- lutetium-doped wurtzite AlN (8.33% of cation sites), film orientation (0001), -3% biaxial strain, single quasi-random Al44Lu4N48 supercell, mono-domain: DFT (r2SCAN) (remark: not checked against measurements) elastic stiffness C11 414 GPa, elastic stiffness C12 177 GPa, elastic stiffness C13 123 GPa, elastic stiffness C33 408 GPa, elastic stiffness C44 97 GPa
- w-Al0.75Sc0.25N with 12.5% Hf and 4.17% compensating vacancies on the cation sublattice, fully relaxed, single Al28Sc12Hf6N48 SQS, single domain: r2SCAN+rVV10 (remark: not checked against measurements) elastic stiffness C11 286 GPa, elastic stiffness C12 161 GPa, elastic stiffness C13 126 GPa, elastic stiffness C33 194 GPa, elastic stiffness C44 112 GPa
- Pca2₁ Hf0.25Zr0.75O2 with an uncompensated oxygen-vacancy concentration of 6.25% of the O sublattice, zero external stress, one Zr24Hf8O60 SQS supercell, one domain, index 1 for the long axis and 3 for the polar axis, pointing along P relative to fluorite: DFT-LDA (remark: not checked against measurements) elastic stiffness C11 382 GPa, elastic stiffness C22 361 GPa, elastic stiffness C33 307 GPa, elastic stiffness C23 121 GPa, elastic stiffness C13 123 GPa, elastic stiffness C12 166 GPa
- hexagonal wurtzite GaN containing scandium on 25% of cation sites, arranged as whole columns along [0001], unstrained single-domain Ga36Sc12N48 supercell: DFT (PBEsol) (remark: not checked against measurements) elastic stiffness C11 287 GPa, elastic stiffness C12 136 GPa, elastic stiffness C13 113 GPa, elastic stiffness C33 271 GPa, elastic stiffness C44 76 GPa
- polar orthorhombic (Pca21) HfO2 with Y on 6.25% of the cation sites and compensating vacancies on 1.56% of the O sites, (001) film at +1% biaxial strain, one quasi-random Hf30Y2O63 cell, single domain, axis 1 the long one and 3 along the polarization as counted from fluorite: DFT (r2SCAN) (remark: not checked against measurements) elastic stiffness C11 305 GPa, elastic stiffness C22 383 GPa, elastic stiffness C33 376 GPa, elastic stiffness C23 119 GPa, elastic stiffness C13 88 GPa, elastic stiffness C12 109 GPa
- Hf0.5Zr0.5O2 (polar orthorhombic, Pca2_1) co-doped with La on 12.5% and Ce on 6.25% of cation sites, with charge-compensating vacancies on 3.12% of the O sublattice, zero external stress, one Hf13Zr13La4Ce2O62 SQS supercell, one domain, index 1 for the long axis and 3 for the polar axis, pointing along P relative to fluorite: DFT-LDA (remark: not checked against measurements; the polar phase is strongly distorted) elastic stiffness C11 354 GPa, elastic stiffness C22 383 GPa, elastic stiffness C33 377 GPa, elastic stiffness C23 145 GPa, elastic stiffness C13 131 GPa, elastic stiffness C12 144 GPa
- lutetium-doped wurtzite AlN (16.7% of cation sites), fully relaxed, single Al40Lu8N48 SQS, single domain: DFT (PBEsol) (remark: not checked against measurements) elastic stiffness C11 314 GPa, elastic stiffness C12 138 GPa, elastic stiffness C13 120 GPa, elastic stiffness C33 266 GPa, elastic stiffness C44 95 GPa
- Hf0.5Zr0.5O2:Sr (Pca2₁, 6.25% cation-site substitution, 3.12% of O sites vacant for charge balance), biaxially strained (+2%) (111) film, one Hf15Zr15Sr2O62 special quasi-random supercell, monodomain state, direction 1 the long axis and direction 3 the polar axis, with P measured from fluorite: DFT (r2SCAN) (remark: not checked against measurements; the polar phase is strongly distorted) elastic stiffness C11 250 GPa, elastic stiffness C22 344 GPa, elastic stiffness C33 355 GPa, elastic stiffness C23 98 GPa, elastic stiffness C13 66 GPa, elastic stiffness C12 78 GPa